DFT results

Crystal; Space group; System; Method; Remark; Result
AlH(CH3)2 adsorbed on Al-terminated θ-CuAl2(001) precovered with 1.1 iPr-amd per nm²; -; 1.83 nm² cell, iPr-amd: N,N'-diisopropylacetamidinate; optB88-vdW//rev-vdW-DF2; "the same calculation in rev-vdW-DF2 missed its lab check on clean surfaces; the clean surface's cell may differ in width"; change in E_ads with respect to the pristine surface (positive = less strongly bound) -0.08 eV
TiAl; P4/mmm; free-standing 1.85 nm thick (111) film, indices of the four-atom cell, 8 atomic layers, 300 K, current along [11-2]; RPBE on rescaled r2SCAN geometries; "not checked against measurements; a lower magnetic state may have been missed; functionals differ widely on its moments"; "ballistic conductance per unit width at E − E_F = -0.2 eV 12.1 G₀/nm; ballistic conductance per unit width at E − E_F = -0.1 eV 12.0 G₀/nm; ballistic conductance per unit width at E − E_F = +0.1 eV 10.8 G₀/nm; ballistic conductance per unit width at E − E_F = +0.2 eV 11.3 G₀/nm"
acac dissociation from adsorbed Al(acac)(CH₃) to Al(CH₃)* + acac* on Ru(10-11); -; acac: acetylacetonate; RPBE//rev-vdW-DF2; the barrier may be too low, as DFT didn't follow the whole path; forward barrier E_a,fwd, referenced to the adsorbed reactant 1.07 eV
fluorinated rutile GeO2(110), with 5.6 terminal F and 5.6 bridging F per nm²; -; etch step *GeF + *O + HF(g) + HF(g) → *GeF-F + *O-H + HF(g) (HF splitting its H-F bond over GeF and O, with a second HF as the proton's relay), 1.07 nm² cell; RPBE//r2SCAN+rVV10; "not checked against measurements; sensitive to the slab's thickness"; energy change on co-adsorbing the two unreacted molecules (negative means bound) -0.15 eV
wurtzite AlN; #186; zinc-vacancy pair (Zn_Al–Vac_N), charge -1, spin 1/2, about Cs symmetry, nucleus: Al with 3 N at 1.88 to 1.91 Å, with the most spin; HSE06; the sign means little, as η is near 1; "quadrupole coupling constant C_Q(²⁷Al) 5.54 MHz; asymmetry parameter of the electric-field-gradient (EFG) tensor 0.90"
hexagonal BN; -; carbon-carbon pair (C_B–C_N), at the measured lattice, charge -1, spin 1/2, about C2v symmetry, nucleus: B with 2 N at 1.46 to 1.47 Å and 1 C at 1.48 Å, 2.51 Å from the atom with the most spin, mean of 2 alike; HSE06; in a test radical the isotropic part was over 25% off the all-electron value; "smallest-magnitude ¹¹B A-tensor principal component 0.72 MHz; intermediate-magnitude principal value of the ¹¹B hyperfine tensor 1.84 MHz; ¹¹B principal hyperfine component A_zz (largest in magnitude) 14.6 MHz; core spin-polarisation contribution to the ¹¹B Fermi contact term -6.86 MHz"
am-HfO₂ with a surface OH concentration of 6.7 per nm²; -; C atom (bonded to 2 H, N and C) of intact adsorbed HNEtMe, surface coverage 0.84 nm⁻²; PBEsol ΔSCF on r2SCAN+rVV10 geometries; "its lab check passed, but had no case like this; one small patch, and a learned potential made the glass"; C 1s binding energy (referenced to the vacuum level of the adsorbate-free surface, calibrated to one measured line) 290.62 eV
Ti₃AlC(001)/a-HfO₂/Ti₃AlC(001) stack; -; "Hf atom (bonded to 1 N at 2.04 Å and 5 O at 2.06 to 2.39 Å; bonded to the added N; 2.8 Å into the amorphous HfO2 from the electrode's outer plane) at N on O's site (1.6 Å into the amorphous HfO2 from the electrode's outer plane) in a stack"; LAK ΔSCF on r2SCAN geometries; "atoms' shifts narrowly missed their lab check; one small model of the interface; the stack's own moments are left out; the oxide's binding energies are probably too high"; Hf 4f BE shift vs. HfF₄(g) (solid from E_F, gas from E_vac) -8.53 eV
hydroxyl-covered (0001) face of alpha-Al₂O₃ bearing 15.3 bridged OH groups per square nanometre; -; "O atom (in C4H10AlO3; bonded to O and C; accepting an H bond from O) of the adsorbed product of the step O-AlEt2* + O3 → O-AlEt(CH2CH2-OOOH)* (earlier: AlEt3 monomer binds at O-H and loses Et as C2H6), surface coverage 0.73 nm⁻²"; PBEsol ΔSCF on r2SCAN+rVV10 geometries; "not checked against measurements; the product may have lower forms; less sure, as electrons probably drifted into a level that the hole pulls down"; O 1s BE shift (reference: O attached to O in O₃ vapor) -3.75 eV
the gas-phase oxidative addition Mo(EtCp)2 + H2O → MoH(EtCp)2(OH); -; -; ωB97X-D3(BJ); -; Mo Hirshfeld charge (product) 0.48 e
an interstitial O2 molecule in amorphous In-Ga-Zn oxide (In:Ga:Zn = 1:4:1); -; mean over sites beside voids; DD-PBE0 + transition-state theory with r2SCAN prefactors; "a learned potential made the glass; not checked against measurements; it may sooner change its charge at most sites; a lower hop is often missed; one hop doesn't show how mobile it is"; "log10 of the per-second rate of O₂ relocation over the lowest barrier, 0 charge state, 100 °C -18.6; log10 of the per-second rate of O₂ relocation over the lowest barrier, 0 charge state, 250 °C -9.8; log10 of the per-second rate of O₂ relocation over the lowest barrier, 0 charge state, 400 °C -4.9"
beta-Si₃N₄; #176; boron-vacancy pair (B_Si–Vac_N), N site type: 3 × Si at mean 1.73 Å, spin polarization 0 μB at q = 0 and 1 μB at q = -1; HSE06 + one-dimensional multiphonon theory; "one charge is never the lowest (negative U); from an extrapolated curve; such values missed their lab check badly, and real capture can be far faster"; "direct MPE electron capture cross section at room temperature (initial charge 0) 8.6e-16 cm²; direct MPE electron capture cross section at 150 K (initial charge 0) 1.2e-15 cm²; direct MPE electron capture cross section at 450 K (initial charge 0) 7e-16 cm²; C_n (300 K, direct multiphonon capture, defect charge q = 0 before capture) 1.2e-08 cm³/s; activation energy of the electron capture cross-section near 300 K, charge state 0 -0.01 eV"
fluorinated h-La₂O₃(0001) with F, rearranged, at 5.0 adsorbed HF per nm²; -; cell area 1.20 nm²; r2SCAN+rVV10; a rebuilt layer, which a real surface needn't reach; "mean net atomic charge (Bader) of added F with 2 La neighbors -0.82 e; average F-La distance for added F with 2 bonded La neighbors 2.424 angstrom"
Ta2C; P-3m1; Zn on Ta's site; r2SCAN; -; "local magnetic moment on Zn 0 μ_B; relaxation volume -1.1 Å^3; minimum Zn-C distance 2.42 angstrom; minimum Zn-Ta distance 2.84 angstrom"
adsorbed SiI₂ on the Si-terminated (10-12) surface of TaSi₂ at a preadsorbed Si coverage of 15.7 atoms nm⁻²; -; A = 1.53 nm²; r2SCAN+rVV10//rev-vdW-DF2; "the same calculation in rev-vdW-DF2 missed its lab check on clean surfaces; the surface itself rearranges; the layer rearranges into a lower form than its reference; the layer is metastable"; E_ad (negative = bound) -2.74 eV
zinc blende ZnO with Se on 8.33% of the anion sites; -; no applied stress or strain, modeled with a Zn₄₈O₄₄Se₄ cell; HSE06 on r2SCAN+rVV10 geometries; this method missed its lab check; calculated E_g (counting any defect levels) 1.74 eV
cassiterite (SnO₂); -; zinc-zinc pair (Zn_Sn–Zn_Sn), charge -3, spin 1/2, about Cs symmetry, nucleus: Sn with 6 O at 2.00 to 2.10 Å, 2.1 Å from the atom with the most spin; r2SCAN on HSE06 geometries; the isotropic part lacks core polarization; "isotropic ¹¹⁹Sn hyperfine coupling constant A_iso 238 MHz; A_dip(¹¹⁹Sn) (A∥ = A_iso + 2A_dip) 8.60 MHz"
alpha-GaN; -; manganese-oxygen pair (Mn_Ga–O_N), charge 0, spin 5/2, about Cs symmetry, nucleus: Ga with 4 N at 1.91 to 1.96 Å, 3.16 Å from the atom with the most spin, mean of 2 alike; PBEsol on HSE06 geometries; -; "nuclear quadrupole coupling constant (NQCC) of gallium-69 -8.32 MHz; atomic spin population (Voronoi partitioning) 0.013 electrons"
a single Re adatom on bare ZrN(100); -; unreacted with the surface; RPBE; the same calculation in r2SCAN+rVV10 missed its lab check; single-atom adsorption strength relative to the gas-phase atom (higher = more strongly bound) 3.41 eV
SiH₃N(CH₃)₂ on Si-terminated tetragonal MoSi₂(112) with 4.0 PF₃ nm⁻² preadsorbed; -; A = 1.24 nm²; rev-vdW-DF2; "this method missed its lab check on clean surfaces; the surface itself rearranges; the layer rearranges into a lower form than its reference; an adsorbed state may be short-lived; the layer has a lower arrangement that the search missed; the search may have missed a lower arrangement of the layer"; E_ad (negative = bound) -0.48 eV
HCOOH* → HCOO* + H* on Mo(110) precovered with 4.5 N(CH₃)₂/nm²; -; A = 1.12 nm²; harmonic transition-state theory on RPBE//rev-vdW-DF2; "the layer rearranges into a higher form than its reference, and a lower one may exist; the barrier may be too high, as the path starts above the reactants' lowest state; the reactant is unbound in this method, so this means little"; "log10 of the forward rate constant in s⁻¹ at 200 °C 11.9; log10 of the forward rate constant in s⁻¹ at 300 °C 12.2; log10 of the forward rate constant in s⁻¹ at 400 °C 12.4"
HfZrO₄; #7; nitrogen-yttrium pair (N_O–Y_Zr), polar orthorhombic phase, Hf and Zr in alternate (001) planes, charge +1, spin 1/2, on the O site with 2 Hf and 1 Zr at a mean 2.11 Å, about C1 symmetry, nucleus: Zr with 7 O at 1.99 to 2.26 Å, 2.99 Å from the atom with the most spin; r2SCAN on HSE06 geometries; "the isotropic part lacks core polarization; in a test radical the isotropic part was over 25% off the all-electron value"; ⁹¹Zr dipolar hyperfine term T (A∥ = a_iso + 2T) -1.36 MHz
Al(N(CH3)2)3 adsorbed on Al/Sc-terminated Al3Sc(111) precovered with 7.9 Br per nm²; -; A = 2.03 nm²; RPBE//rev-vdW-DF2; "the same calculation in rev-vdW-DF2 missed its lab check on clean surfaces; it binds differently on the clean surface"; change in E_ads with respect to the pristine surface (positive = less strongly bound) 0.76 eV
cubic CdTe; -; phosphorus interstitial; HSE06; "a lower state may be missing; spin-orbit coupling matters here, and is left out; a charge may not be stable; this method missed its lab check"; "(+3/+1) defect level above the top of the valence band 0.00 eV; (+3/+1) defect level below the bottom of the conduction band 1.57 eV; (+1/0) defect level above the top of the valence band 0.91 eV; (+1/0) defect level below the bottom of the conduction band 0.66 eV; (0/−1) defect level above the top of the valence band 1.10 eV; (0/−1) defect level below the bottom of the conduction band 0.48 eV"